Simulation summary

crystal & system & method & result \\
\hline
intermediate (IM) on the aqueous-phase pathway for Al–O bond breaking by HF in the AlF2(H2O)-OAl(OH)2(H2O) cluster model of Al2O3 & 3 further explicit waters, etchant at 1 mol/L, a path on which the metal first binds the new group; at this point: with the bond whole and a new group other than water on the metal & ωB97M-V/SMD//B3LYP-D4 & Al-O WBO (bond to leaving group) 0.47; IAO charge on the central Al atom 1.68 e; leaving O atom charge (IAO) -0.93 e \\
first transition state in the aqueous cleavage of the Al-O bond of Al(OH)2(H2O)-OSi(OH)3 (a cluster model of a silicate of Al) by H2O2 (keeping its O-O bond) & 3 further explicit waters, etchant at 1 mol/L, a path on which the metal first binds the new group; at this point: Al-O forms & ωB97M-V/SMD//B3LYP-D4 & Al-O WBO (bond to leaving group) 0.58; IAO charge on the central Al atom 1.53 e; leaving O atom charge (IAO) -1.06 e; Wiberg bond order of the Al–O bond being formed 0.11 \\
first intermediate in the aqueous cleavage of the Al-O bond of Al(OH)2(H2O)-OSi(OH)3 (a cluster model of a silicate of Al) by HF & 3 further explicit waters, etchant at 1 mol/L, a path on which the metal first binds the new group; at this point: with the bond whole and a new group other than water on the metal & ωB97M-V/SMD//B3LYP-D4 & Al-O WBO (bond to leaving group) 0.58; IAO charge on the central Al atom 1.61 e; leaving O atom charge (IAO) -1.07 e; new-bond Al–F Wiberg index 0.56 \\
TS2 for Al–O cleavage in Al(OH)2(H2O)-OAl(OH)2(H2O) (Al2O3 cluster model) by Cl⁻ in water & 3 further explicit waters, etchant at 1 mol/L, a path on which the metal first binds the new group; at this point: Al-O breaks & ωB97M-V/SMD//B3LYP-D4 & Al-O WBO (bond to leaving group) 0.14; IAO charge on the central Al atom 1.34 e; leaving O atom charge (IAO) -0.94 e \\